Task: estimate the r2SCAN result for Cu7Sn [Pmmn] (NSP calculation).
Answer: formation energy per atom 0.04 eV per atom

Task: estimate the r2SCAN+U result for CuFeHf2O6 [Pc].
Answer: calculated band gap Eg 0.47 eV

Task: estimate the r2SCAN result for a (0001)-oriented surface of ZrTi3C2 [P-3m1].
Answer: γ_surf 1.47 J/m2

Q: What does r2SCAN give for V6Fe12Ga5Ge [Cmmm]?
A: The atomic volume is 12.1 Å³/atom.